Simulation summary

Formula	Space group	Case	Theory	Remark	WF [eV]
Au5BiS4(100) surface	P-1	4.0 Å thick film	PBEsol	-	5.35
Mg2ScSn3	Cmmm	(100) surface, 6.7 Å film	r2SCAN+D3(BJ)-ATM	-	4.04
AsP	-	Vac_As^0 in a sheet, cell size N_atoms = 32	r2SCAN	doubtful: a missing or small moment may come from starting with too little spin, or none	5.65
FeCoAl2(110) surface	Fm-3m	4.0 Å thick film	PBEsol+SOC	-	4.55
TiIrGe	P-6m2	(11-20) surface, 10.6 Å film	r2SCAN+SOC	-	4.62
Ti2V4W3(10-10) surface	P-3m1	11.3 Å thick film	HSEsol	-	3.87
CoPdNi	C2/m	(100) surface, 21.3 Å film	r2SCAN+rVV10	-	4.66
WPt5(010) surface	Cmmm	17.6 Å thick film	HSE06	-	4.94